| formula | system | method | remark | relative energy ΔE (reference: AbBcA BaCcB stacking) [meV per unit cell] | vertical separation between the closest atomic planes of neighboring layers [Å] |
|---|---|---|---|---|---|
| a bilayer of α-In2Se3 (fourfold side up) on α-In2Se3 (fourfold side down) in AbBcA AcBbA stacking | at -2% biaxial strain, sites lettered from the bottom, anions in capitals | optB86b-vdW | not checked against measurements; a layer's own planes slip at some shifts, so it may keep its form only by symmetry; sensitive to the choice of valence shells | 100.16 | 3.773 |
| bilayer of α-In2Se3-type Ga2Se3 (fourfold side up) on α-In2Se3-type Ga2Se3 (fourfold side down) in AbBcA AcBbA stacking | stacking sequence read from the bottom up, capital letters denote anions | DFT (LDA) | not checked against measurements | 76.25 | 3.790 |
| bilayer of α-In2Se3-type Ga2S3 (fourfold side up) on α-In2Se3-type Ga2S3 (fourfold side down) midway between AbBcA BaCcB and AbBcA CbAaC stacking | stacking sequence read from the bottom up, capital letters denote anions | r²SCAN+rVV10 | not checked against measurements | 15.05 | 3.259 |